Simulation summary

| Compound | Symmetry | Functional | Remark | Formation energy referenced to the R-3 phases of LiNbO3 and LiTaO3 [meV/atom] |
|---|---|---|---|---|
| Li2TaNbO6 | R3 | DFT-r2SCAN | doubtful: it includes the strain energy of another functional's geometry | 0.212 |